Calculated properties

According to DFT (r2SCAN), tetragonal Ni4CoFe5 (space group P4/m, No. 83) has a volume of 11.3 Å³ per atom.